{"compound": "orthorhombic AlAu4Pd(010) surface", "space_group": "Amm2", "system": "t_film = 4.0 Å", "method": "GGA-PBEsol", "mean nearest-neighbour (NN) spacing [Å]": 2.657, "height difference between the highest and lowest nuclei in the film [Å]": 2.699, "min. internuclear distance [Å]": 2.589}